Crystal; Space group; Functional; Result; experiment
15R-SiC; -; r2SCAN; "directionally averaged linear thermal expansion coefficient α_L at 1000 K 5.0 ×10⁻⁶ K⁻¹; directionally averaged linear thermal expansion coefficient α_L at 1300 K 5.2 ×10⁻⁶ K⁻¹"; -
alpha-PbO; P4/nmm, no. 129; r2SCAN+rVV10; "directionally averaged linear thermal expansion coefficient α_L at 100 K 12.8 ×10⁻⁶ K⁻¹; directionally averaged linear thermal expansion coefficient α_L at 200 K 15.1 ×10⁻⁶ K⁻¹; directionally averaged linear thermal expansion coefficient α_L at 300 K 15.8 ×10⁻⁶ K⁻¹; directionally averaged linear thermal expansion coefficient α_L at 400 K 16.2 ×10⁻⁶ K⁻¹; directionally averaged linear thermal expansion coefficient α_L at 500 K 16.3 ×10⁻⁶ K⁻¹; directionally averaged linear thermal expansion coefficient α_L at 700 K 16.5 ×10⁻⁶ K⁻¹"; -
orthorhombic Bi2SiO5; Cmc2_1, no. 36; r2SCAN; "directionally averaged linear thermal expansion coefficient α_L at 1000 K 7.3 ×10⁻⁶ K⁻¹; directionally averaged linear thermal expansion coefficient α_L at 1300 K 7.4 ×10⁻⁶ K⁻¹"; -
diamond cubic Si; Fd-3m; r2SCAN; "directionally averaged linear thermal expansion coefficient α_L at 100 K -0.2 ×10⁻⁶ K⁻¹; directionally averaged linear thermal expansion coefficient α_L at 200 K 1.6 ×10⁻⁶ K⁻¹; directionally averaged linear thermal expansion coefficient α_L at 300 K 2.9 ×10⁻⁶ K⁻¹; directionally averaged linear thermal expansion coefficient α_L at 400 K 3.5 ×10⁻⁶ K⁻¹; directionally averaged linear thermal expansion coefficient α_L at 500 K 3.8 ×10⁻⁶ K⁻¹; directionally averaged linear thermal expansion coefficient α_L at 700 K 4.1 ×10⁻⁶ K⁻¹"; linear thermal expansion coefficient 2.6 10⁻⁶/K (diamond cubic, 300 K)
ZrSiO4; I41/amd; r2SCAN; "directionally averaged linear thermal expansion coefficient α_L at 200 K 2.0 ×10⁻⁶ K⁻¹; directionally averaged linear thermal expansion coefficient α_L at 300 K 2.9 ×10⁻⁶ K⁻¹; directionally averaged linear thermal expansion coefficient α_L at 400 K 3.4 ×10⁻⁶ K⁻¹; directionally averaged linear thermal expansion coefficient α_L at 500 K 3.8 ×10⁻⁶ K⁻¹; directionally averaged linear thermal expansion coefficient α_L at 700 K 4.2 ×10⁻⁶ K⁻¹; directionally averaged linear thermal expansion coefficient α_L at 1000 K 4.5 ×10⁻⁶ K⁻¹"; linear thermal expansion coefficient 4.5 10⁻⁶/K (zircon, 293 to 1273 K)
alpha-ZrSi; Pnma; r2SCAN; "directionally averaged linear thermal expansion coefficient α_L at 1000 K 8.5 ×10⁻⁶ K⁻¹; directionally averaged linear thermal expansion coefficient α_L at 1300 K 8.6 ×10⁻⁶ K⁻¹"; -
IrGe; Pnma, no. 62; r2SCAN; "directionally averaged linear thermal expansion coefficient α_L at 100 K 5.7 ×10⁻⁶ K⁻¹; directionally averaged linear thermal expansion coefficient α_L at 200 K 7.9 ×10⁻⁶ K⁻¹; directionally averaged linear thermal expansion coefficient α_L at 300 K 8.5 ×10⁻⁶ K⁻¹; directionally averaged linear thermal expansion coefficient α_L at 400 K 8.7 ×10⁻⁶ K⁻¹; directionally averaged linear thermal expansion coefficient α_L at 500 K 8.8 ×10⁻⁶ K⁻¹; directionally averaged linear thermal expansion coefficient α_L at 700 K 8.9 ×10⁻⁶ K⁻¹"; -
Sc2IrO6; P42/mnm; r2SCAN; "directionally averaged linear thermal expansion coefficient α_L at 1000 K 6.2 ×10⁻⁶ K⁻¹; directionally averaged linear thermal expansion coefficient α_L at 1300 K 6.3 ×10⁻⁶ K⁻¹"; -